First-principles data

C4H8CuN4O8(110) [C2/c], O termination above H, from the bulk band edges; r2SCAN+rVV10; valence band maximum below the vacuum level: 6.78 eV